Calculated properties

formula  space group  case  method  remark  result  measured
ordered Hf0.2Ti0.8C  C2/m, monoclinic  neutral C monovacancy (next to 2 Hf and 4 Ti), pure-element reservoirs, 30-atom supercell  rev-vdW-DF2  doubtful: it includes the strain energy of another functional's geometry  formation energy 1.12 eV  -
ordered PbSe0.4Te0.6  I4/mmm, tetragonal  -  HSE12  -  computed band gap 1.02 eV  -
Zn8SeTe7  Cm  neutral Zn interstitial, 32-atom cell  DD-RSH-CAM  -  computed widest gap near the Fermi level 0.617 eV; computed gap between filled and empty levels 0.410 eV  -
MgPtNiAl  F-43m, cubic  -  PBEsol  -  volume 13.7 Å³ per atom  -
rock-salt strontium sulfide(110) surface  -  d_slab = 6.3 Å  vdW-DF  -  ionization potential 3.31 eV  -
Na5AuBr2Cl2  C2/m, monoclinic  -  r2SCAN  -  formation energy -1.61 eV per atom  -
Nb2GaC MAX phase  P63/mmc  Li substituting for Ga, 1 in 8  LDA  doubtful: it includes the strain energy of another functional's geometry  substitution energy 1.53 eV  -
beryllium telluride (BeTe)  F-43m, cubic  Cr incorporated on the Be sublattice, 1/27 substitution  HSE06  -  computed widest gap near the Fermi level 1.102 eV; net spin moment of the cell 4 μB; largest spin moment on one atom 3.678 μB  undoped BeTe (F-43m): band gap = 2.8 eV
tetrataenite (NiFe)  -  Bi incorporated on the Fe sublattice, 1/16 substitution  PBEsol  -  density of states within about 0.4 eV of the Fermi level 0.804 states/eV per atom; spin polarisation near the Fermi level -34.35 %; net spin moment of the cell 47.62 μB; largest spin moment on one atom 2.667 μB  -
ordered InSbTe0.5S2.5  Cm, monoclinic  -  rVV10  -  volume 26.2 Å³ per atom  -
ordered Zr0.8Ti0.2O  C2/m, monoclinic  -  MACE-MPA-0 (machine-learned potential)  -  volume 13.3 Å³ per atom  -
BaBiS2F(100) surface  P4/nmm, tetragonal  d_slab = 10.5 Å  r2SCAN+SOC  -  work function 4.52 eV  -
Pb2CdS3  Imm2, orthorhombic  -  r2SCAN+rVV10  doubtful: it includes the strain energy of another functional's geometry  formation energy -0.72 eV per atom  -
Ca3Pd9B2Sn  P-3m1, trigonal  Cd incorporated on the Ca sublattice (12-fold site), 1/6 substitution  PET-OMAD-S (machine-learned potential)  -  substitution energy 1.00 eV  -
IrCo4Ni3  P3m1, trigonal  -  PBEsol  -  transverse speed of sound in a polycrystal 3.216 km/s; elastic Debye temperature 479.4 K  -
VMo2S4  P-1, triclinic  W incorporated on the Mo sublattice, 1/8 substitution  EV93  doubtful: the cells may differ in a second way, such as a distortion that only some of them made, so their differences needn't come from the stated change  density of states within about 0.4 eV of the Fermi level 0.403 states/eV per atom; largest spin moment on one atom 1.861 μB  -
Ga6As5Sb  Pmm2, orthorhombic  neutral As monovacancy (site 2 of 3), pure-element reservoirs, 24-atom supercell  rMS-RPBEl  doubtful: it includes the strain energy of another functional's geometry  formation energy 2.91 eV  -
RbTlAu2I4(010) surface  I222, orthorhombic  d_slab = 12.8 Å  HSE06  -  electron affinity 2.91 eV  -
TiCuGeSi  P4/nmm  (100) surface, 10.8 Å film  PBEsol  -  work function 4.61 eV  -
Cr3W3B8  P-1, triclinic  -  MACE-MPA-0 (machine-learned potential)  -  transverse speed of sound in a polycrystal 4.112 km/s; elastic Debye temperature 654.9 K  -
ilmenite-type ZnGeO3  R-3  Se substituting for Zn, 1 in 8  r2SCAN  -  computed widest gap near the Fermi level 1.568 eV; computed gap between filled and empty levels 1.311 eV  -
silver tetrachloroaurate (AgAuCl4)  -  Hg incorporated on the Ag sublattice in a sheet, 1/6 substitution  GAM  -  work function 5.98 eV  -
Ni8Sb(001) surface  I4/mmm, tetragonal  d_slab = 7.2 Å  MVS  -  density of states within about 0.2 eV of the Fermi level 1.586 states/eV per atom; spin polarisation near the Fermi level -72.88 %; largest spin moment on one atom 0.669 μB  -
ordered In0.25Ga0.375Al0.375P  Pm, monoclinic  neutral Ga-on-In antisite defect (site 1 of 2), supercell size: 32 atoms  r2SCAN  -  mean outward shift of the defect site's first shell of neighbours -0.123 Å; largest shift of a host atom 0.157 Å  -
Ca4SO3Cl4  C2, monoclinic  -  SevenNet-0 (machine-learned potential)  doubtful: it includes the strain energy of another functional's geometry  formation energy -2.11 eV per atom  -
MgZnPt3Si  R3m  -  LDA (VWN)  -  computed band gap 0.00 eV  -
C14 Be2W  -  neutral Be monovacancy (site 2 of 2), supercell size: 36 atoms  HSE12s+SOC  -  density of states within about 0.4 eV of the Fermi level 0.194 states/eV per atom  -
InSbS4  P2/m  -  GLLB-SC  -  hole mass (harmonic mean over directions) 0.826 m_e  -
Fe2Pd  Fd-3m, cubic  neutral Pd-on-Fe antisite defect, supercell size: 24 atoms  r2SCAN  -  density of states within about 0.4 eV of the Fermi level 0.556 states/eV per atom; spin polarisation near the Fermi level -52.63 %; net spin moment of the cell 45.38 μB; largest spin moment on one atom 2.951 μB  -
MgCd2S2Te  P3m1, trigonal  neutral interstitial O, supercell size: 24 atoms  r2SCAN  -  largest shift of a host atom 1.562 Å  -
Ru4Al3Ge3  Cmmm, orthorhombic  -  SCAN  doubtful: it includes the strain energy of another functional's geometry  formation energy -0.50 eV per atom  -
In4AlN2As3(11-20) surface  R3m, rhombohedral  d_slab = 7.8 Å  BEEF-vdW  doubtful: it includes the strain energy of another functional's geometry  surface energy 0.37 J/m²  -